DFT results

Formula  Space group  Case  Method  Remark  Result  expt.
tetragonal VPd3Au12  P4/mmm  Cu_Pd (site 2 of 2), on 1 of 6 sublattice sites  r²SCAN  -  density of states within about 0.4 eV of the Fermi energy 0.434 states/eV per atom; spin polarisation near the Fermi level 24.03 %; total magnetic moment per cell 6.249 Bohr magnetons; maximum spin magnetic moment on a single atom 2.647 Bohr magnetons  -
monoclinic NiAuSn4  P2_1/c  (001) face, 13.2-Å-thick slab  PBEsol  -  electron work function 4.32 eV  -
Sc6IrAs2  P-62m  (10-10) surface, 6.3 Å film  PET-MAD-S 1.6 (machine-learned potential)  -  specific surface energy 1.08 J m-2  -
monoclinic ordered Ga0.2Al0.8P0.8As0.2  Cm  (010) face, 3.9-Å-thick slab  HSEsol  -  computed lowest direct band-gap energy E_dir 2.983 eV  -
monoclinic calcium orthovanadate  C2/m  K_Ca (site 1 of 2), doped with 16.7% potassium  mBEEF  -  total magnetic moment per cell 1 Bohr magnetons; maximum spin magnetic moment on a single atom 0.181 Bohr magnetons  -
monoclinic Sr3Au9Ag2  C2/m  Ag_Au^{0} (8-fold site), cell size N_atoms = 28  MS-B86bl  -  density of states within about 0.4 eV of the Fermi energy 0.283 states/eV per atom  -
Ba2YZrO6  C2/m  -  r²SCAN  -  density of states within about 0.4 eV of the Fermi energy 0.926 states/eV per atom  -
Cd2SSe  I41/amd  (110) surface, 3.9 Å film  HSE06  doubtful: this k-mesh is coarse for a metal  electron affinity χ 4.00 eV  -
monoclinic VPt4Pd2  C2/m  (001) face, 12.2-Å-thick slab  r²SCAN  -  density of states within about 0.2 eV of the Fermi energy 1.155 states/eV per atom  -
tetragonal Pd8Al  I4/mmm  (001) face, 3.9-Å-thick slab  r²SCAN  -  specific surface energy 1.76 J m-2  -
trigonal ordered Mg4.5Cd0.5Au3  P-31m  dopants on mutually distant sites  HSE06  doubtful: it includes the strain energy of another functional's geometry  pair association energy (negative favors association) -0.016 eV  -
monoclinic AsSeCl  C2/m  nanosheet, 3-layer slab  r2SCAN+D3(BJ)  -  cleavage energy E_cl 0.28 J m-2  -
D024 ZrPt3  P6_3/mmc  Ta_Zr (site 2 of 2), on 1 of 8 sublattice sites  WC  doubtful: it includes the strain energy of another functional's geometry  ΔE_sub 1.77 eV  -
monoclinic ordered Mg0.5Zn0.5S0.75Se0.25  Pm  P_S (site 1 of 3), on 1 of 12 sublattice sites  HSE06  -  computed largest energy gap near the Fermi level 2.122 eV; computed energy gap between occupied and unoccupied states 0.963 eV; total magnetic moment per cell 1 Bohr magnetons; maximum spin magnetic moment on a single atom 0.408 Bohr magnetons  -
NiCu3  -  (001)-oriented slab, ~13 Å thick ({10-10} of the parent hexagonal lattice), outermost Cu replaced by In  PBEsol  -  computed bandgap energy 0.00 eV  -
tetragonal NiZnAs  P4/nmm  (001) face, 5.5-Å-thick slab  HSE06  -  density of states within about 0.2 eV of the Fermi energy 0.635 states/eV per atom  -
monoclinic cadmium telluride  C2  -  HSE06  -  computed bandgap energy 0.98 eV  CdTe (phase not stated): band gap 1.5 eV (unstressed)
trigonal Au5In2Sb2  P-3m1  (11-20) face, 6.1-Å-thick slab  HSE06  doubtful: the cell's symmetry or starting geometry may have kept it from a lower structure  electron work function 4.65 eV  -
Ba3Au8Sn3  P-1  As substituting for Sn (5-fold site), 1 in 6  HSE06  -  ΔE_sub 0.13 eV  -
orthorhombic magnesium tetraboride  Pnma  Au_B (6-fold site), on 1 of 32 sublattice sites  SevenNet-l3i5 (machine-learned potential)  -  ΔE_sub 3.06 eV  -
BaGdO2  R-3m  (11-20) surface, 5.3 Å film  PBEsol+SOC  -  electron work function 2.44 eV  -
orthorhombic La2Pd3AuSb4  C222  Si_Sb (site 2 of 3), on 1 of 12 sublattice sites  r²SCAN  -  density of states within about 0.4 eV of the Fermi energy 0.356 states/eV per atom  -
monoclinic WTiSiGe3  C2  V_Ge^{0} (next to 7 Ge, 2 Si, 2 Ti and 3 W), cell size N_atoms = 36  HSE06  -  density of states within about 0.4 eV of the Fermi energy 0.284 states/eV per atom  -
orthorhombic ordered Cd0.5Zn0.5S  Pmn2_1  (110) face, 13.7-Å-thick slab  rev-vdW-DF2  -  computed bandgap energy 1.63 eV  -